* H/Si0.5Ge0.5(100)-(2×1) with two H per dimer (one on each atom), band of the Hf-Si stretch of Si bonded to three Ge and Hf (mixed with the motion of the slab's own bonds; one mode per cell) at the reacting site after the step Si-H* + HfCl4 → Si-HfCl3* + HCl, 1.2 nm² per periodic cell: r2SCAN+rVV10 (remark: one random arrangement of the alloy; the product may have lower forms; less sure, as it couples to atoms that were held) harmonic wavenumber 389 cm-1, harmonic wavenumber with D in place of H 389 cm-1
* amorphous InGaZnO4 with 6.9 OH/nm², band of the bend of OH bonded to Ga and In (the 2nd highest in wavenumber of 4 such; one mode per cell) at the reacting site before the step O-H* + WF6 → O-WF5* + HF, 1.2 nm² per periodic cell: DFT (PBEsol) (remark: such values missed their lab check in r2SCAN+rVV10; one small patch, and a learned potential made the glass) harmonic wavenumber 922 cm-1
* diamond-cubic germanium, nearest-neighbor B_Ge–F_i pair, at the measured lattice, charge 0, Cs symmetry, local vibrational mode: the highest of 4, mainly a stretch of F-B: r2SCAN meta-GGA harmonic wavenumber 680 cm-1, harmonic wavenumber (64-site cell, one k-point) 694 cm-1, harmonic wavenumber (¹⁰B in place of ¹¹B at the defect's B) 703 cm-1
* uncovered (0001) face of ruthenium, band of the symmetric Ru-C stretch of CH2 bonded to C and three Ru (mixed with the skeletal bend at Ru bonded to C and 9 Ru; one mode per cell) at the reacting site after the step ZnEt2 → ZnEt* + Et*, 1.0 nm² per periodic cell: DFT (PBEsol) (remark: such values missed their lab check in r2SCAN+rVV10; the product may have lower forms) harmonic wavenumber 382 cm-1
* α-cristobalite SiO2(101) with 4.9 single silanols per nm², band of the bend of OH bonded to Si (3 modes per cell) at the reacting site after the step O-H* + Mo(NMe2)4 → O-Mo(NMe2)3* + HNMe2, 1.6 nm² cell: r2SCAN+rVV10 (remark: such values missed their lab check in r2SCAN+rVV10; the product may have lower forms) harmonic wavenumber (intensity-weighted mean) 1026 cm-1
* H-terminated 4H-SiC(0001) with bilayer steps, band of the bend of CH bonded to three Si (mixed with the antisymmetric Si-C stretch of CH bonded to three Si; 4 modes per cell) at the reacting site before the step H* + H* → H2(g) (at two neighbouring atoms of a step's edge (C-H and C-H); with very narrow terraces), 2.6 nm² per periodic cell: DFT (PBEsol) harmonic wavenumber (intensity-weighted mean) 916 cm-1
* uncovered (111) face of iridium, band of the antisymmetric deformation of CH3 bonded to Ga (mixed with the antisymmetric deformation of CH3 bonded to Ir; 4 modes per cell) at the reacting site after the step GaMe3 → GaMe2* + Me*, 1.0 nm² per periodic cell: DFT (PBEsol) (remark: such values missed their lab check in r2SCAN+rVV10; the product may have lower forms) harmonic wavenumber (intensity-weighted mean) 1349 cm-1
* hydroxylated (-111)-oriented monoclinic HfO2 surface with 2.3 × 10¹⁴ terminal and 2.3 × 10¹⁴ bridging OH per cm², band of the skeletal bend at Hf bonded to five O (mixed with the Hf-O stretch of O bonded to C and two Hf; 2 modes per cell) at the reacting site after the step O-H* + Hf(OMe)4 → O-Hf(OMe)3* + MeOH, 1.3 nm² per periodic cell: rev-vdW-DF2 (remark: such values missed their lab check in r2SCAN+rVV10; the product may have lower forms; less sure, as it couples to atoms that were held) harmonic wavenumber (intensity-weighted mean) 325 cm-1
* otherwise H-covered Si(111), gain peak (mostly the symmetric Si-H stretch of SiH2 bonded to Cl and Si) in the infrared difference spectrum (after less before, reacting groups only, field normal to the surface, 20 cm-1 line width) of the step SiH2Cl2(g) → SiH2Cl* + Cl* (at two neighbouring top atoms (bare Si and bare Si)), 1.2 nm² cell: r2SCAN+rVV10 (remark: the product may have lower forms) harmonic wavenumber 2206 cm-1
* hydroxylated α-Al2O3(1-102) surface with 4.1 terminal and 4.1 bridging OH groups per nm², band of the bend of OH bonded to three Al (the lower in wavenumber of 2 such; 3 modes per cell) at the reacting site before the step O-H* + SiMe3(NMe2) → O-SiMe3* + HNMe2, 1.2 nm² per periodic cell: r2SCAN+rVV10 (remark: such values missed their lab check in r2SCAN+rVV10) harmonic wavenumber (intensity-weighted mean) 1107 cm-1, harmonic wavenumber with D in place of H 798 cm-1
* bare Rh(111), band of the symmetric Rh-O stretch of OH bonded to three Rh (one mode per cell) at the reacting site after the step H2O → OH* + H* (H2O dissociates at a bond to H), 1.0 nm² cell: r2SCAN+rVV10 (remark: such values missed their lab check in r2SCAN+rVV10; the product may have lower forms) harmonic wavenumber 420 cm-1, harmonic wavenumber with D in place of H 407 cm-1
* argutite (germanium(IV) oxide), nearest-neighbor Al_Ge–H_i pair, charge 0, C1 symmetry, local vibrational mode: the highest of 4, mainly a stretch of O-H: PBEsol at r2SCAN's lattice harmonic wavenumber 3103 cm-1
* HfZrO4 (hafnium zirconate) (Pc), nearest-neighbor La_Zr–H_i pair, polar orthorhombic phase, Hf and Zr in alternate (001) planes, charge -2, C1 symmetry, local vibrational mode: the 2nd highest of 3: HSE06 at r2SCAN's lattice harmonic wavenumber (96-site cell, one k-point) 1195 cm-1
* β-Si3N4(0001) with 6.0 NH2/nm² and 6.0 NH/nm², band of the Si-N stretch of NH2 bonded to Hf and Si (4 modes per cell) at the reacting site after the step N-H* + Hf(OMe)4 → N-Hf(OMe)3* + MeOH, 1.5 nm² per periodic cell: rev-vdW-DF2 (remark: such values missed their lab check in r2SCAN+rVV10; the product may have lower forms) harmonic wavenumber (intensity-weighted mean) 798 cm-1
* B4 zinc monoxide, nearest-neighbor Al_Zn–V_Zn pair, charge -1, C1 symmetry, local vibrational mode: the highest of 7 found about its light atoms, mainly a stretch of O-Al: RPBE at r2SCAN's lattice (remark: its lab check passed, but had no case like this; the defect has a further local mode, which wasn't calculated) harmonic wavenumber 796 cm-1
* C (Fd-3m), Ge on C's site next to interstitial C, charge +1, C1 but nearly Cs symmetry, local vibrational mode: the highest of 3 found about its light atoms, mainly a stretch of C-C: PBEsol at r2SCAN's lattice harmonic wavenumber 1865 cm-1